DFT results

At the WC level, Pd2CuAgSn8 (I4/mmm) (remark: doubtful: it includes the strain energy of another functional's geometry) shows a mixing energy relative to PdAgSn4 and PdCuSn4 in the P4/mmm structure of 0.468 meV atom⁻¹.